alpha-quartz SiO2 in P3221, As on Si's site next to interstitial F, charge -1, spin 1/2, about C1 symmetry, nucleus: O with 1 Si at 1.60 Å and 1 As at 1.86 Å, 1.86 Å from the atom with the most spin
functional: HSE
remark: this charge is never the stable one
smallest-magnitude principal value of the ¹⁷O hyperfine tensor: -57.9 MHz
intermediate-magnitude principal value of the ¹⁷O hyperfine tensor: -58.1 MHz
¹⁷O principal hyperfine coupling constant (largest in magnitude): -123 MHz
core contribution to the ¹⁷O Fermi contact term: 16.9 MHz

monoclinic hafnium oxide, Ti replacing Hf, charge -1, spin 1/2, about C1 symmetry, nucleus: O with 2 Hf at 2.02 to 2.04 Å and 1 Ti at 2.06 Å, 2.06 Å from the atom with the most spin
functional: HSE
smallest-magnitude principal value of the ¹⁷O hyperfine tensor: 0.77 MHz
intermediate-magnitude principal value of the ¹⁷O hyperfine tensor: 3.67 MHz
¹⁷O principal hyperfine coupling constant (largest in magnitude): 4.21 MHz
core contribution to the ¹⁷O Fermi contact term: -1.01 MHz